We ran GGA-PBEsol on CaZrC₄ (#2) and found that its lattice parameter along the a axis is 3.515 angstrom, its unit-cell parameter b is 3.902 angstrom, its unit cell dimension c is 6.422 angstrom, its density is 3.910 g/cc, its avg. NN distance rNN is 1.661 angstrom and its shortest Zr nearest-neighbour distance is 2.268 angstrom. We ran PET-OMat-S (machine-learned potential) on LiBiI4 (Imma) (+1% biaxial strain in the (001) plane) and found that its V/N is 41.1 Å^3/atom. When CoCu₅Sn₆ (#164) is calculated with GGA-PBE, the ΔHf is -0.02 eV atom⁻¹. We ran GGA-PBE on FePtNi₂ (#25) ((001) in-plane biaxial strain of -1.5%) and found that its lattice parameter along the a axis is 3.603 angstrom, its unit-cell parameter b is 3.657 angstrom, its unit cell dimension c is 7.480 angstrom, its density is 12.41 g/cc, its avg. NN distance rNN is 2.531 angstrom and its shortest Fe nearest-neighbour distance is 2.490 angstrom. When W2Mo (Cmme) (+2.4% biaxial strain in the (001) plane) is calculated with GGA-PBEsol, the DOS near EF (about ±0.2 eV) is 0.506 states/eV per atom. We ran r²SCAN on Hf₃TiO₈ (#10) and found that its shortest Hf nearest-neighbour distance is 2.063 angstrom and its d_max from Hf to its first coordination shell is 2.082 angstrom. We ran PET-OMat-S (machine-learned potential) on rock-salt TiN (Fm-3m) (-3% uniaxial strain along [001]) (remark: without LO-TO splitting) and found that its top zone-centre optical mode is 573 1/cm. We ran GGA-PBE on Mg₂Cd₂P₂BrCl (#5) ([010] axis strained uniaxially by +1.5%) and found that its calculated energy gap is 1.72 eV. When Tl₃NbS₂Se₂ (#42) ((001) in-plane biaxial strain of -3.6%) is calculated with GGA-PBEsol, the lattice parameter along the a axis is 10.08 angstrom, the unit-cell parameter b is 10.84 angstrom, the unit cell dimension c is 7.913 angstrom, the density is 7.133 g/cc, the avg. NN distance rNN is 2.572 angstrom and the shortest Tl nearest-neighbour distance is 2.968 angstrom. We ran r²SCAN on Cu₃In₃N₂Bi₂ (#99) and found that its DOS near EF (about ±0.2 eV) is 0.404 states/eV per atom. We ran GGA-PBEsol on ZnB₂CSi (#31) (pressure: 1.5 GPa) and found that its d_max from B to its first coordination shell is 2.164 angstrom and its relative volume variation is -2.713 %. When HfSi₂O₆ (#5) ((001) in-plane biaxial strain of +0.8%) is calculated with HSE06@PBE, the calculated minimum direct band gap is 6.964 eV.